Simulation summary

| formula | space group | system | functional | remark | isotropic component of the ⁹¹Zr hyperfine tensor [MHz] |
|---|---|---|---|---|---|
| monoclinic ZrO2 | No. 14 | O vacancy defect (Vac(O)), charge +1, spin 1/2, on the O site with 3 Zr at a mean 2.09 Å, about C1 symmetry, nucleus: Zr with 6 O at 2.05 to 2.17 Å, 4.15 Å from the atom with the most spin | r2SCAN on HSE06 geometries | hardly checked against measurements for such a metal; much of the isotropic part may be the PAW potential's error; the isotropic part is numerically unsure by about 3 MHz; the orbital term is left out, and may be large; the isotropic part lacks core polarization; in a test radical the isotropic part was over 25% off the all-electron value | -51.1 |